Simulation summary

- Ti₅AlPb₂ (space group P4/mmm): r2SCAN energy of formation -0.08 eV per atom
- MgVRuIr (space group F4̄3m): r2SCAN shear modulus 119 GPa, Young's modulus 304 GPa